Calculated properties

Calculations on an In atom (neighbours O at 2.13, 2.14, 2.18 and 2.20 Å; nearest metal Zn at 3.16 Å; 2.08 Å from the defect) with the most spin in its sphere at an O vacancy (charge +1; the missing O was bonded to 2 In and 2 Zn; nearest metals Zn at 2.0 Å, In at 2.1 Å, In at 2.4 Å, Zn at 2.8 Å and In at 3.4 Å) in amorphous In-Ga-Zn oxide (In:Ga:Zn = 2:1:3) with HSE06 on r2SCAN geometries (remark: a learned potential made the glass; it may ionize in a larger cell; this form is never the stable one in HSE06) yield a net s spin on the atom (in its PAW sphere) of 0.148 electrons, a net p spin on the atom (in its PAW sphere) of 0.056 electrons and a net d spin on the atom (in its PAW sphere) of 0.008 electrons.

With HSE06 on r2SCAN geometries, we obtain for an In atom (neighbours O at 2.10, 2.11, 2.16 and 2.17 Å; nearest metal In at 3.15 Å; 1.96 Å from the defect) with the most spin in its sphere at an O vacancy (charge +1; the missing O was bonded to 2 In and 1 Ga; nearest metals In at 1.9 Å, In at 2.0 Å, Ga at 2.1 Å, Ga at 2.9 Å and In at 3.5 Å) in amorphous InGaZnO4 of low density (5.24 g/cm³) (remark: a learned potential made the glass; this form is never the stable one in HSE06) a net s spin on the atom (in its PAW sphere) of 0.092 electrons, a net p spin on the atom (in its PAW sphere) of 0.050 electrons and a net d spin on the atom (in its PAW sphere) of 0.015 electrons.

Calculations on an O atom (neighbours Ga at 1.84 Å (which has 4 O), In at 2.12 Å (5 O), In at 2.30 Å (5 O); 2.86 Å from the defect) at an O vacancy (charge +1; the missing O was bonded to 2 In, 1 Ga and 1 Zn; nearest metals In at 1.7 Å, Ga at 1.8 Å, Zn at 2.6 Å, In at 2.6 Å and Ga at 3.7 Å) in In-Ga-Zn oxide (amorphous, 1:3:2 metal atomic ratio) with HSE06 on r2SCAN geometries (remark: a learned potential made the glass; this form is never the stable one in HSE06) yield a net s spin on the atom (in its PAW sphere) of 0.004 electrons and a net p spin on the atom (in its PAW sphere) of 0.054 electrons.

Calculations on a Zn atom (neighbours O at 1.85, 1.96, 2.09 and 2.13 Å; nearest metal Zn at 2.80 Å; 5.38 Å from the defect) at an O vacancy (charge +1; the missing O was bonded to 4 Zn; nearest metals Zn at 1.8 Å, Zn at 1.9 Å, Zn at 2.0 Å, Zn at 2.4 Å and Zn at 3.1 Å) in amorphous gallium zinc oxide with an atomic Ga:Zn ratio of 1:5 with LAK on r2SCAN geometries (remark: a learned potential made the glass; this form is never the stable one in HSE06) yield a net s spin on the atom (in its PAW sphere) of 0.002 electrons, a net p spin on the atom (in its PAW sphere) of 0.002 electrons and a net d spin on the atom (in its PAW sphere) of 0.002 electrons.